Calculated properties

* hydroxylated monoclinic HfO2(-111), with 2.3 terminal OH and 2.3 bridging OH per nm², surface Hf atom (bonded to 6 O, and to C of the adsorbate; 1.6 Å below the adsorbate-free surface's top heavy atom) beside intact adsorbed (2,4-dimethylpentadienyl)(ethylcyclopentadienyl)ruthenium, coverage 0.76 per nm²: PBEsol ΔSCF on r2SCAN+rVV10 geometries (remark: its lab check passed, but had no case like this; its calibration, in a metal, may not carry over; less sure for a transition metal in a compound) Hf 4f7/2 core-level binding energy (CLBE, from the surface's pre-adsorption vacuum level, aligned to one measured peak) 21.11 eV